| Compound | Symmetry | Case | Method | Remark | Result |
|---|---|---|---|---|---|
| La6NSe3S2 | C2/m | - | r2SCAN | - | shortest interatomic distance 2.690 Å |
| AuPtFe2 | No. 123 | - | EAM (force field) | without LO-TO splitting | highest-frequency Γ mode without LO–TO splitting 215 cm^-1 |
| SnNbTeS2Se | No. 8 | - | rVV10 | doubtful: the cell and its end members may not have kept one structure | mixing enthalpy with respect to Pm NbSnS3Se and Pm NbSnTe3Se 25.29 meV atom⁻¹ |
| Sc6PtTe2 | P-62m | - | HSE06 | - | computed band gap E_g 0.00 eV |
| Mn2GeI6 | P-31m | neutral Cu interstitial, 27-atom cell | r²SCAN+rVV10 | not the ground state | largest host-atom relaxation distance 0.373 Å |
| Ni4Pt4Mg | No. 139 | - | MACE-MPA-0 (machine-learned potential) | - | cell volume per atom 13.7 Å^3/atom |
| Ta2HfV2C5 | No. 160 | nitrogen on the carbon site (next to 3 Hf and 3 Ta), substitution level 1/20 | LDA | doubtful: it includes the strain energy of another functional's geometry | substitutional energy -2.02 eV |
| Ti2ScLiO6 | No. 26 | - | r2SCAN | - | computed widest DOS gap near the Fermi level E_F 3.678 eV; computed occupied-unoccupied gap 3.678 eV |
| AlInZnO4 | No. 63 | neutral indium-on-zinc antisite, calculated in a cell of 28 atoms | vdW-DF-C09 | - | computed widest DOS gap near the Fermi level E_F 1.247 eV; computed occupied-unoccupied gap 0.000 eV |
| Ga6Ag5Mg | No. 12 | neutral magnesium-on-silver antisite (next to 6 Ag and 6 Ga), calculated in a cell of 36 atoms | PBEsol | - | near-Fermi-level density of states (DOS, window half-width ≈ 0.4 eV) 0.335 states/eV per atom |
| HfNbCS | P-6m2 | - | r2SCAN | - | E_f -1.26 eV atom⁻¹ |
| Ga2CuAu4Sr | No. 166 | - | HSE06 | doubtful: it includes the strain energy of another functional's geometry | E_f -0.34 eV atom⁻¹ |